Calculated properties

[rev-vdW-DF2] reaction Ru(CH2CHCHCH2)(PhEt)* → Ru(PhEt)* + CH2CHCHCH2* on Ru(10-15) precovered with 5.9 NH per nm², 1.69 nm² cell, PhEt: ethylbenzene (remark: this method missed its lab check on clean surfaces' barriers; the layer rearranges into a higher form than its reference, and a lower one may exist; the search may have missed a lower arrangement of the layer): energy barrier for the surface reaction from the adsorbed initial state = 0.49 eV, energy of the activated complex relative to the reactant in the gas phase = -2.38 eV
[r2SCAN+rVV10//rev-vdW-DF2] Rh–F bond scission in RhF* to give Rh* and F* on Zn-modified Rh(111) (11.9 Zn adatoms per nm²), simulation cell of 1.01 nm² in the surface plane (remark: the same calculation in rev-vdW-DF2 missed its lab check on clean surfaces' barriers; the slab's lower magnetic state isn't used): energy barrier for the surface reaction from the adsorbed initial state = 0.13 eV, change in transition-state energy from the clean surface, with both energies relative to the gas = -2.28 eV
[RPBE//rev-vdW-DF2] reaction MoO(OH)Cl2* → MoOCl2* + OH* on Mo/Si-terminated tetragonal MoSi2(110): energy barrier for the surface reaction from the adsorbed initial state = 0.88 eV
[rev-vdW-DF2] reaction Ti(N(CH3)2)Cl2* → Ti(N(CH3)2)Cl* + Cl* on Si/Ti-terminated Ti5Si3(0001) (remark: this method missed its lab check; the program warned about an electronic state): energy barrier for the surface reaction from the adsorbed initial state = 0.41 eV
[RPBE//rev-vdW-DF2] decomposition of *CHNH2 to *NH2 and *CH over ScSi(010) terminated by both Sc and Si (lattice constants c < a < b): energy barrier for the surface reaction from the adsorbed initial state = 0.53 eV
[RPBE//rev-vdW-DF2] reaction Ir(CH2CHCHCH2)(Cp)* → Ir(Cp)* + CH2CHCHCH2* on Ir(211) precovered with 7.7 NH per nm², simulation cell of 1.82 nm² in the surface plane (remark: the barrier may be too high, as the path starts above the reactants' lowest state; the reactant is unbound in this method, so this means little): energy barrier for the surface reaction from the adsorbed initial state = 0.32 eV
[r2SCAN+rVV10//rev-vdW-DF2] surface reaction AlH(CH3)2_ad → Al(CH3)2_ad + H_ad on Al-terminated Al3Ti(110) in the presence of 15.0 coadsorbed F per nm², simulation cell of 1.4 nm² in the surface plane (remark: the same calculation in rev-vdW-DF2 missed its lab check on clean surfaces' barriers; the surface itself rearranges; an adsorbed state may be short-lived; the layer has a lower arrangement that the search missed; the saddle has no imaginary mode on a rigid slab; may include a further rebuilding of the surface): energy barrier for the surface reaction from the adsorbed initial state = 0.32 eV
[RPBE//rev-vdW-DF2] the reaction Co(iPr-dad)2* → Co(CH3CH(CH3)NCHCNCH(CH3)CH3)(iPr-dad)* + H* on Co/Si-terminated CoSi(100) precovered with 2.6 CH3 per nm², 1.56 nm² cell, iPr-dad: 1,4-diisopropyl-1,4-diazabutadiene (remark: the program warned about an electronic state; the reactant is unbound in this method, so this means little): energy barrier for the surface reaction from the adsorbed initial state = 0.57 eV
[RPBE//rev-vdW-DF2] surface reaction CH3NCH_ads → CH3N_ads + CH_ads on Ni2Al3(10-11), Al termination: energy barrier for the surface reaction from the adsorbed initial state = 1.45 eV
[RPBE//rev-vdW-DF2] AlI3* → AlI2* + I* on Al-terminated Al3Ta(110) with 17.2 Al/nm² preadsorbed, simulation cell of 1.4 nm² in the surface plane: energy barrier for the surface reaction from the adsorbed initial state = 0.02 eV, energy of the activated complex relative to the reactant in the gas phase = -0.47 eV, change in transition-state energy from the clean surface, with both energies relative to the gas = 0.86 eV
[RPBE//rev-vdW-DF2] reaction Zr(MeCp)* → Zr* + (MeCp)* on Al-terminated D023-ZrAl3(110): energy barrier for the surface reaction from the adsorbed initial state = 2.43 eV
[rev-vdW-DF2] Hf(HF)(NH)F* dissociation into Hf(NH)F* and HF* on the Hf/N-terminated HfN(100) surface (remark: this method missed its lab check; freeing the products takes more than this barrier; a reactant or product has no intact minimum): energy barrier for the surface reaction from the adsorbed initial state = 0.28 eV
[r2SCAN+rVV10//rev-vdW-DF2] the reaction CH3NH* → CH3N* + H* on Al/Cu-terminated η2-CuAl(001) (axes b < c < a) (remark: the same calculation in rev-vdW-DF2 missed its lab check): energy barrier for the surface reaction from the adsorbed initial state = 1.61 eV
[rev-vdW-DF2] cyclo[CH(SiI3)CHCHCHCH]* → (Cp)* + SiI3* over ZrSi2(021) with Si termination, indexed with c < a < b (remark: this method missed its lab check): energy barrier for the surface reaction from the adsorbed initial state = 0.99 eV, energy of the activated complex relative to the reactant in the gas phase = -0.71 eV
[optB88-vdW//rev-vdW-DF2] reaction [CH3][N]1[SiH]2[N]([CH3])[C]12[CH3]* → [CH3][N]1[Si]2[N]([CH3])[C]12[CH3]* + H* on Ni(111) (remark: the same calculation in rev-vdW-DF2 missed its lab check; it probably has a faster way to split): energy barrier for the surface reaction from the adsorbed initial state = 0.04 eV, energy of the activated complex relative to the reactant in the gas phase = -3.51 eV
[rev-vdW-DF2] the reaction Al(N(CH3)2)(Me-amd)* → Al(Me-amd)* + N(CH3)2* on Al/Ru-terminated RuAl(110), Me-amd: N,N'-dimethylacetamidinate (remark: this method missed its lab check): energy barrier for the surface reaction from the adsorbed initial state = 0.76 eV
[optB88-vdW//rev-vdW-DF2] splitting of adsorbed cyclo[CH(SiI)CHCHCHCH] into surface-bound cyclopentadienyl and SiI on the silicon-terminated (210) face of HfSi (lattice constants b < c < a) (remark: the same calculation in rev-vdW-DF2 missed its lab check; the saddle has no imaginary mode on a rigid slab): energy barrier for the surface reaction from the adsorbed initial state = 0.52 eV
[rev-vdW-DF2] reaction TaHCp2* → TaCp2* + H* on N-terminated ε-TaN(10-11) (remark: this method missed its lab check; an adsorbate's ring lies on the surface, and has nearly left its metal): energy barrier for the surface reaction from the adsorbed initial state = 0.48 eV
[r2SCAN+rVV10//rev-vdW-DF2] CF3CCHC(CF2)O* → CF2CCHC(CF2)O* + F* on θ-CuAl2(101) (Al/Cu-terminated) (remark: the same calculation in rev-vdW-DF2 missed its lab check): energy barrier for the surface reaction from the adsorbed initial state = 0.20 eV
[RPBE//rev-vdW-DF2] the reaction MoH2(EtCp)2* → MoH2(cyclo[C(CH2CH2)CHCHCHCH])(EtCp)* + H* on Mo(110) precovered with 1.7 (EtCp) per nm², 1.75 nm² cell (remark: an adsorbate's ring lies on the surface, and has nearly left its metal): energy barrier for the surface reaction from the adsorbed initial state = 1.67 eV
[rev-vdW-DF2] CH3C(CH3)NC(CH2)NCH(CH2)CH2* → CH3C(CH2)NC(CH2)NCH(CH2)CH2* + H* on the Ni/Si-terminated NiSi(010) surface (lattice parameters b < a < c) (remark: this method missed its lab check): energy barrier for the surface reaction from the adsorbed initial state = 0.59 eV
[optB88-vdW//rev-vdW-DF2] the reaction Ni(CH3CH(CH3)NC(CH3)NC(CH3)CH3)* → Ni* + CH3CH(CH3)NC(CH3)NC(CH3)CH3* on Al-terminated NiAl(100) (remark: the same calculation in rev-vdW-DF2 missed its lab check; an earlier saddle may be higher): energy barrier for the surface reaction from the adsorbed initial state = 0.98 eV
[r2SCAN+rVV10//rev-vdW-DF2] reaction cyclo[CCHCHCHCH]* → CHCHCHCHC* on Si/Ti-terminated C54-TiSi2(131) (axes a < b < c) (remark: the same calculation in rev-vdW-DF2 missed its lab check): energy barrier for the surface reaction from the adsorbed initial state = 1.78 eV
[RPBE//rev-vdW-DF2] dissociation of adsorbed Pt(CH3)2(CO)2 into adsorbed Pt(CH2)(CH3)(CO)2 and adsorbed H on the Si-terminated (011) surface of PtSi (b < a < c setting) precovered with 5.7 I per nm², simulation cell of 1.58 nm² in the surface plane (remark: the surface itself rearranges; the reactant is unbound in this method, so this means little): energy barrier for the surface reaction from the adsorbed initial state = 3.66 eV